silicon monosulfide (Pnma) by optB86b-vdW => magnetic moment per atom 0.00 μB/atom
AgCu2SbSe4 (I-42m), neutral Cu vacancy by r²SCAN => change in total supercell magnetisation on introducing a vacancy 0.00 Bohr magnetons
barium gallium nitride Ba₂GaN (Cmcm) by HSE => calculated band gap 0.00 eV
Hg4CdGa2Te8 (I-4m2) by r2SCAN+rVV10 => modulus of rigidity 15 GPa, Young's modulus E 39 GPa